[r2SCAN on r2SCAN+rVV10 geometries] (-111) face of monoclinic-phase HfO2 hydroxylated to 2.3 terminal and 2.3 bridging OH nm⁻² with 2.3 coadsorbed H2O nm⁻², surface Hf atom (bonded to 6 O, and to N of the adsorbate; 1.9 Å below the adsorbate-free surface's top heavy atom) beside the adsorbed product of the step O-H* + Zr(NMe2)4 → O-Zr(NMe2)3* + HNMe2, coverage 0.76 per nm² (remark: the product may have lower forms): Bader charge of Hf (ground state) = 2.63 e, Bader charge of Hf (with the core hole, counting its charge) = 2.74 e
[r2SCAN on r2SCAN+rVV10 geometries] bare Mo(110), Hf atom (in C14H20HfO; bonded to O, H and 7 C, and to Mo of the surface) of reacted Hf(MeCp)2Me(OMe) (rearranged), coverage 0.65 per nm² (remark: other products may be lower): Bader charge of Hf (ground state) = 2.07 e, Bader charge of Hf (with the core hole, counting its charge) = 1.75 e, adsorbate's gain of Bader electrons with the core hole (which overstates the charge transfer) = 1.07
[r²SCAN] Mo(110)–monoclinic HfO2(010)–Mo(110) junction with O added at an areal density of 5.6 nm⁻², Hf atom (bonded to 1 N at 2.03 Å and 5 O at 2.11 to 2.21 Å; bonded to the added N; 3.2 Å into the monoclinic HfO2(010) from the electrode's outer plane) at N on O's site (4.5 Å into the monoclinic HfO2(010) from the electrode's outer plane) in a stack (remark: one small model of the interface): Bader charge of Hf (ground state) = 2.55 e, gain of electrons on the atom with a core hole (in the bands within about 1 eV of the Fermi level) = 0.30
[r²SCAN] β-Si3N4 [P63/m], Hf on Si's site next to a vacancy of N, charge -1, on the N site with 3 Si at 1.73 Å, atom: Hf with 4 N at 2.05 to 2.79 Å and 2 Si at 2.55 to 2.63 Å, part of the defect (remark: the vacancy's electrons may be shared out unevenly): Bader charge of Hf (ground state) = 2.00 e